DFT results

1. Ba3Te4O11 (space group P-1): HSE06 computed band gap E_g 4.45 eV
2. La6MoO12(14-50) slab (space group R-3): r2SCAN (remark: perhaps lowered by a distortion) γ_surf 0.85 J/m2
3. Mg16Sn15SiP32 (space group I-4): r2SCANh computed E_gap with SO coupling 2.36 eV, volumetric mass density 3.37 g/cm³, decomposition energy ΔE_d (compound minus competing phases) 3 meV/atom
4. ZrCoGe3 (space group Pbcm): r2SCAN elongation of the Wulff polyhedron 1.09, flatness of the equilibrium crystal habit 1.05, surface area fraction of the dominant form on the equilibrium crystal shape 42 %, average surface energy γ_avg of the Wulff particle 1.441 J/m2, energy of formation of a 5 nm nanocrystal -0.213 eV per atom, Wulff crystal sphericity 0.95